Calculated properties

Q: What does HSE06 hybrid DFT give for Mg2Si5O12 (Ima2, no. 46)?
A: The theoretical band gap is 6.92 eV.

Q: What does HSE06 hybrid DFT give for GeS2F12 (Pnnm, no. 58)?
A: The theoretical least direct gap is 7.01 eV.